Q: What does r²SCAN+rVV10 give for CdS (R3m) (at 300 K)?
A: The cubic forces at classical thermal displacements percent of harmonic is 24, the four phonon percent of heat carrying phonons scattering is 38 and the tunnelling percent of conductivity is 1.

Task: estimate the r2SCAN result for PdPtF₆ (P2₁/c) (temperature: 300 K).
Answer: cubic forces at classical thermal displacements percent of harmonic 17, four phonon percent of heat carrying phonons scattering 15 and tunnelling percent of conductivity 5

Task: estimate the r2SCAN result for Na3NbO4 (C2/m) (at 300 K).
Answer: cubic forces at classical thermal displacements percent of harmonic 17, four phonon percent of heat carrying phonons scattering 17 and tunnelling percent of conductivity 28

Task: estimate the r²SCAN+rVV10 result for ZnTe (temperature: 600 K).
Answer: cubic forces at classical thermal displacements percent of harmonic 29, four phonon percent of heat carrying phonons scattering 38 and tunnelling percent of conductivity 2

Task: estimate the r²SCAN+rVV10 result for β-ZrNCl (temperature: 600 K).
Answer: cubic forces at classical thermal displacements percent of harmonic 17, four phonon percent of heat carrying phonons scattering 9 and tunnelling percent of conductivity 2

Task: estimate the r2SCAN result for Ga₃O₃(PO₄) (R3m) (temperature: 300 K).
Answer: cubic forces at classical thermal displacements percent of harmonic 14, four phonon percent of heat carrying phonons scattering 26 and tunnelling percent of conductivity 5

Q: What does r2SCAN give for MgTiRhGa (F4̄3m) (temperature: 600 K)?
A: The cubic forces at classical thermal displacements percent of harmonic is 18, the four phonon percent of heat carrying phonons scattering is 12 and the tunnelling percent of conductivity is 8.

Q: What does r²SCAN+U give for Sr2MnGaO5 (Ima2) (at 600 K)?
A: The cubic forces at classical thermal displacements percent of harmonic is 24, the four phonon percent of heat carrying phonons scattering is 17 and the tunnelling percent of conductivity is 30.

Q: What does r²SCAN+rVV10 give for K2PaSe3 (C2/m) (at 300 K)?
A: The cubic forces at classical thermal displacements percent of harmonic is 21, the four phonon percent of heat carrying phonons scattering is 9 and the tunnelling percent of conductivity is 7.

Q: What does r2SCAN give for YAlO2S (P4mm) (at 600 K)?
A: The cubic forces at classical thermal displacements percent of harmonic is 18, the four phonon percent of heat carrying phonons scattering is 7 and the tunnelling percent of conductivity is 3.

Task: estimate the r²SCAN+U result for Ag₂FeScO₄ (P3̄m1) (temperature: 300 K).
Answer: cubic forces at classical thermal displacements percent of harmonic 17, four phonon percent of heat carrying phonons scattering 16 and tunnelling percent of conductivity 1

Task: estimate the r2SCAN result for Ni₂B (I4/mcm) (temperature: 300 K).
Answer: cubic forces at classical thermal displacements percent of harmonic 16, four phonon percent of heat carrying phonons scattering 10 and tunnelling percent of conductivity 1

Q: What does r2SCAN give for CaAg₂V₄O₁₂ (P4/nbm) (temperature: 300 K)?
A: The cubic forces at classical thermal displacements percent of harmonic is 15, the four phonon percent of heat carrying phonons scattering is 14 and the tunnelling percent of conductivity is 30.

Task: estimate the r2SCAN result for Mg₄ZrN₄ (P1̄) (temperature: 600 K).
Answer: cubic forces at classical thermal displacements percent of harmonic 20, four phonon percent of heat carrying phonons scattering 19 and tunnelling percent of conductivity 23

Task: estimate the r2SCAN result for Al₅C₃N (P6₃mc) (temperature: 600 K).
Answer: cubic forces at classical thermal displacements percent of harmonic 18, four phonon percent of heat carrying phonons scattering 8 and tunnelling percent of conductivity 6

Q: What does r²SCAN+U give for perovskite TbCrO₃ (temperature: 600 K)?
A: The cubic forces at classical thermal displacements percent of harmonic is 19, the four phonon percent of heat carrying phonons scattering is 12 and the tunnelling percent of conductivity is 11.

Q: What does r2SCAN give for KNaEuTaO₅ (P4/nmm) (temperature: 300 K)?
A: The cubic forces at classical thermal displacements percent of harmonic is 16, the four phonon percent of heat carrying phonons scattering is 11 and the tunnelling percent of conductivity is 10.

Q: What does r²SCAN+U give for double perovskite Ca₂FeSbO₆ (temperature: 600 K)?
A: The cubic forces at classical thermal displacements percent of harmonic is 20, the four phonon percent of heat carrying phonons scattering is 14 and the tunnelling percent of conductivity is 25.

Q: What does r2SCAN give for CuBeGaSe3 (Cm) (at 600 K)?
A: The cubic forces at classical thermal displacements percent of harmonic is 27, the four phonon percent of heat carrying phonons scattering is 20 and the tunnelling percent of conductivity is 3.

Q: What does r2SCAN give for MnIn₂Cr₂S₆ (C2/m) (temperature: 300 K)?
A: The cubic forces at classical thermal displacements percent of harmonic is 22, the four phonon percent of heat carrying phonons scattering is 7 and the tunnelling percent of conductivity is 11.

Task: estimate the r2SCAN result for ZrRuIrGa (F-43m) (at 600 K).
Answer: cubic forces at classical thermal displacements percent of harmonic 15, four phonon percent of heat carrying phonons scattering 13 and tunnelling percent of conductivity 2

Q: What does r2SCAN give for Mg₂CoCr₃S₈ (R3̄m) (temperature: 300 K)?
A: The cubic forces at classical thermal displacements percent of harmonic is 16, the four phonon percent of heat carrying phonons scattering is 4 and the tunnelling percent of conductivity is 1.

Task: estimate the r²SCAN+rVV10 result for InSbS (Cm) (temperature: 600 K).
Answer: cubic forces at classical thermal displacements percent of harmonic 26, four phonon percent of heat carrying phonons scattering 19 and tunnelling percent of conductivity 4

Q: What does r2SCAN give for Ba₂ZrSnO₆ (Fm3̄m) (temperature: 600 K)?
A: The cubic forces at classical thermal displacements percent of harmonic is 20, the four phonon percent of heat carrying phonons scattering is 20 and the tunnelling percent of conductivity is 12.

Task: estimate the r²SCAN+rVV10 result for TlTbP2Se6 (P21) (at 600 K).
Answer: cubic forces at classical thermal displacements percent of harmonic 25, four phonon percent of heat carrying phonons scattering 16 and tunnelling percent of conductivity 32

Q: What does r²SCAN+rVV10 give for Mg₂Ga₂Se₃S₂ (P3̄m1) (temperature: 600 K)?
A: The cubic forces at classical thermal displacements percent of harmonic is 28, the four phonon percent of heat carrying phonons scattering is 12 and the tunnelling percent of conductivity is 5.

Task: estimate the r2SCAN result for PdCrTiO6 (P42nm) (at 300 K).
Answer: cubic forces at classical thermal displacements percent of harmonic 13, four phonon percent of heat carrying phonons scattering 12 and tunnelling percent of conductivity 14

Q: What does r2SCAN give for ScZr₃Sb₂ (I4mm) (temperature: 600 K)?
A: The cubic forces at classical thermal displacements percent of harmonic is 19, the four phonon percent of heat carrying phonons scattering is 10 and the tunnelling percent of conductivity is 4.

Task: estimate the r2SCAN result for β-B₆O (temperature: 600 K).
Answer: cubic forces at classical thermal displacements percent of harmonic 16, four phonon percent of heat carrying phonons scattering 3 and tunnelling percent of conductivity 2

Q: What does r²SCAN+rVV10 give for Zr₅Te₆ (P3̄m1) (temperature: 600 K)?
A: The cubic forces at classical thermal displacements percent of harmonic is 23, the four phonon percent of heat carrying phonons scattering is 17 and the tunnelling percent of conductivity is 42.

Q: What does r2SCAN give for Bi₂TiO₅ (Cmc2₁) (temperature: 300 K)?
A: The cubic forces at classical thermal displacements percent of harmonic is 15, the four phonon percent of heat carrying phonons scattering is 20 and the tunnelling percent of conductivity is 35.

Q: What does r²SCAN+rVV10 give for CdSnSbP (Cc) (temperature: 600 K)?
A: The cubic forces at classical thermal displacements percent of harmonic is 26, the four phonon percent of heat carrying phonons scattering is 24 and the tunnelling percent of conductivity is 3.